1. (CH3)2NNH2 on Mo(110) with 8.0 preadsorbed Cl atoms per nm², 1.12 nm² of surface per periodic cell: rev-vdW-DF2 (remark: the layer rearranges into a higher form than its reference, and a lower one may exist) shortest bond from adsorbate N to surface Mo 2.37 Å, longest C-N bond length within the adsorbate 1.46 Å, N-N bond length within the adsorbate 1.45 Å